* copper(II) metavanadate (CuV2O6) (#2): r2SCAN meta-GGA enthalpy of formation -2.12 eV atom⁻¹
* Ti2NbTl (#63): r2SCAN meta-GGA enthalpy of formation -0.05 eV atom⁻¹
* Ca2CdAs2 (#36): HSE06+D3 enthalpy of formation -1.10 eV atom⁻¹
* alpha-CoSn3: r2SCAN+rVV10 enthalpy of formation 0.04 eV atom⁻¹
* stannite copper cadmium tin sulphide (#121): r2SCAN meta-GGA enthalpy of formation -0.53 eV atom⁻¹
* La5Cu6 (Cmmm): r2SCAN meta-GGA enthalpy of formation -0.15 eV atom⁻¹
* Cr3Se8 (#148): r2SCAN meta-GGA enthalpy of formation -0.54 eV atom⁻¹
* Zr6PtBi2 (#189): r2SCAN meta-GGA enthalpy of formation -0.61 eV atom⁻¹
* VNiAl (Cmcm): r2SCAN meta-GGA enthalpy of formation -0.45 eV atom⁻¹
* NiTi4S8 (#12): r2SCAN meta-GGA enthalpy of formation -1.42 eV atom⁻¹
* Y2VO5 (C2/c): HSE06 hybrid DFT enthalpy of formation -3.32 eV atom⁻¹
* Li2Ni3Zn4 (P-3m1): DFT (PBEsol) enthalpy of formation -0.21 eV atom⁻¹
* CaSnO3 (Pnma): r2SCAN meta-GGA enthalpy of formation -2.50 eV atom⁻¹
* Fe29InO40 (I-4): r2SCAN+U enthalpy of formation -1.65 eV atom⁻¹
* MgAu2SnS4 (#3): r2SCAN meta-GGA enthalpy of formation -0.54 eV atom⁻¹
* gallium sesquitelluride (Ga2Te3) (#9): r2SCAN+rVV10 enthalpy of formation -0.38 eV atom⁻¹; vs observed: Ga2Te3 (α, F-43m): formation enthalpy -239 kJ/mol